DFT results

HSE06 ΔSCF on r²SCAN+rVV10 geometries gives a C atom (in C6H18HfN3; bonded to 3 H and N; one of 6 alike) of the adsorbed product of the step Hf(NMe2)4 → Hf(NMe2)3* + NMe2* on bare (110) surface of rutile TiO2 (adsorption density 0.87 nm⁻²) (remark: not checked against measurements; the product may have lower forms) a carbon 1s core-electron binding-energy shift relative to C bonded to 3 H and N in gaseous Hf(NMe2)4, averaged over 8 such atoms of -0.02 eV.